- C7H8N2O (space group P2_1, no. 4): HSE computed direct gap Eg^dir 4.83 eV, computed band gap in the presence of spin-orbit coupling 4.62 eV